DFT results

* 3R-indium(II) selenide, nanosheet, 2 layers: PBE+D3 cleavage energy Ecl 0.30 J/m²
* BiSbTe3 (space group R3m), nanosheet, 1 layer: SevenNet-0+D3(BJ) (machine-learned potential) cleavage energy Ecl 0.43 J/m²
* BiGaCS (space group R3m), nanosheet, 1 layer: PBE+D3(BJ) cleavage energy Ecl 0.30 J/m²
* SnCuO2 (space group P4mm), sheet, 2 layers: PBE+D3(BJ) (remark: doubtful) cleavage energy Ecl 0.42 J/m²
* BiSbTe2Se (space group R3m), nanosheet, 3 layers: DFT (LDA) cleavage energy Ecl 0.38 J/m²
* ScGe2SbS5 (space group P3m1), nanosheet, 2 layers: DFT (LDA) cleavage energy Ecl 0.42 J/m²
* FeNbSe4 (space group Cm), nanosheet, 1 layer: MACE-MPA-0 (machine-learned potential) (remark: doubtful: it includes the strain energy of another functional's geometry) cleavage energy Ecl -0.03 J/m²
* SnPt2S6 (space group P-31m), sheet, 2 layers: PBE+D3(BJ) cleavage energy Ecl 0.38 J/m²
* As2Se3 (diarsenic triselenide) (space group C2/m), nanosheet, 1 layer: r2SCAN+D3(BJ) cleavage energy Ecl 0.40 J/m²
* WS2 (space group P63/mmc), sheet, 3 layers: PBE+D3(BJ) cleavage energy Ecl 0.58 J/m²
* SnPb3O4 (space group I4mm), nanosheet, 3 layers: rVV10 cleavage energy Ecl 0.55 J/m²
* orthorhombic GeS (space group Pnma), sheet, 2 layers: rev-vdW-DF2 cleavage energy Ecl 0.51 J/m²